DFT results

NbMoN2 (Pmma), neutral Nb vacancy, 32-atom cell, from the pure elements | HSE06 (remark: doubtful: it includes the strain energy of another functional's geometry) | formation enthalpy 3.15 eV
rhombohedral cesium lead fluoride, V(Pb)^{0} center, 30-atom supercell, referenced to the pure elements | BEEF-vdW (remark: doubtful: it includes the strain energy of another functional's geometry) | formation enthalpy 4.76 eV
rhombohedral K3Ir2O6 (#148), V(Ir)^{0} center (site 1 of 3), 44-atom supercell, referenced to the pure elements | PET-OMat-S (machine-learned potential) | formation enthalpy 2.18 eV
triclinic MgCdZn8Te10 (#1), Zn(Te)^{0} center (site 8 of 10), 40-atom supercell, referenced to the pure elements | r2SCAN+D3(BJ)-ATM (remark: doubtful) | formation enthalpy 3.72 eV
monoclinic Cu2SnS2Se (#8), V(Sn)^{0} center, 36-atom supercell, referenced to the pure elements | LDA (remark: doubtful: it includes the strain energy of another functional's geometry) | formation enthalpy 2.38 eV
orthorhombic ScTeS (#63), V(Sc)^{0} center, 36-atom supercell, referenced to the pure elements | HSE06 (remark: doubtful: it includes the strain energy of another functional's geometry) | formation enthalpy 4.05 eV
trigonal Y3Rh2AuIn3 (#157), Au(Rh)^{0} center, 27-atom supercell, referenced to the pure elements | TPSS (remark: doubtful: it includes the strain energy of another functional's geometry) | formation enthalpy -0.31 eV
AuHS (Aem2), neutral Au vacancy, 48-atom cell, from the pure elements | r2SCAN+D4 (remark: doubtful) | formation enthalpy 1.04 eV